ZnCaSrP2 [Cmc21, No. 36] / DFT-r2SCAN (remark: signs depend on the cell's orientation) / piezoelectric coefficient e15: 0.15 C/m² / piezoelectric coefficient e24: 0.39 C/m² / piezoelectric coefficient e31: 0.13 C/m² / piezoelectric coefficient e32: 0.72 C/m² / piezoelectric coefficient e33: -1.09 C/m²
Sn3PO4F3 [R3, No. 146] / DFT-r2SCAN (remark: signs depend on the cell's orientation) / piezoelectric coefficient e11: 0.10 C/m² / piezoelectric coefficient e14: 0.05 C/m² / piezoelectric coefficient e15: -0.95 C/m² / piezoelectric coefficient e22: 0.09 C/m² / piezoelectric coefficient e31: -0.22 C/m² / piezoelectric coefficient e33: -1.07 C/m²
BaMn2O9P2 [C2, No. 5] / r²SCAN+U and HSE06 (remark: signs depend on the cell's orientation) / piezoelectric coefficient e14: -0.03 C/m² / piezoelectric coefficient e16: 0.02 C/m² / piezoelectric coefficient e21: -0.11 C/m² / piezoelectric coefficient e22: 0.21 C/m² / piezoelectric coefficient e23: -0.36 C/m² / piezoelectric coefficient e25: 0.06 C/m²
Mo4AlS8 [F-43m, No. 216] / r²SCAN and HSE06 (remark: signs depend on the cell's orientation) / piezoelectric coefficient e14: 0.00 C/m²